{"compound": "substitutional gallium on an tantalum site in a-TaB2", "system": "mean of the per-site values", "method": "RPBE on r2SCAN geometries", "remark": "not checked against measurements; a learned potential made the glass; sites were chosen for an easy hop of the host's atom", "jump barrier into an adjacent tantalum vacancy [eV]": 0.26}
{"compound": "substitutional lanthanum on an tantalum site in a-Ta75Si25", "system": "mean of the per-site values", "method": "RPBE on r2SCAN geometries", "remark": "not checked against measurements; a learned potential made the glass; only 1 site gave a value; sites were chosen for an easy hop of the host's atom", "jump barrier into an adjacent tantalum vacancy [eV]": 0.15}
{"compound": "substitutional rhenium on an tantalum site in a-Ta50N32O18", "system": "mean of the per-site values", "method": "PBEsol on r2SCAN geometries", "remark": "not checked against measurements; a learned potential made the glass; sites were chosen for an easy hop of the host's atom", "jump barrier into an adjacent tantalum vacancy [eV]": 1.88}
{"compound": "substitutional boron on an tantalum site in a-Ta50Si20N30", "system": "mean of the per-site values", "method": "RPBE on r2SCAN geometries", "remark": "not checked against measurements; a learned potential made the glass; sites were chosen for an easy hop of the host's atom", "jump barrier into an adjacent tantalum vacancy [eV]": 1.35}
{"compound": "substitutional antimony on an tantalum site in a-Ta75Si25", "system": "mean of the per-site values", "method": "r2SCAN meta-GGA", "remark": "not checked against measurements; a learned potential made the glass; some hops end in hardly any well; only 2 sites gave a value; sites were chosen for an easy hop of the host's atom", "jump barrier into an adjacent tantalum vacancy [eV]": 0.59, "vacancy-mechanism activation energy referenced to Ta self-diffusion, ΔE_m − E_b with E_b positive for attraction [eV]": -0.18}
{"compound": "substitutional gallium on an tantalum site in a-TaC", "system": "mean of the per-site values", "method": "r2SCAN meta-GGA", "remark": "not checked against measurements; a learned potential made the glass; some hops end in hardly any well; other atoms move most in some hops; some hops don't start from their lowest state; sites were chosen for an easy hop of the host's atom", "jump barrier into an adjacent tantalum vacancy [eV]": 0.42}